DFT results

## Ca2Ti2SnO8 (space group #12), +3% uniaxial strain along [001]
HSE06 results
remark: doubtful
conduction-band effective mass: 1.93 m_e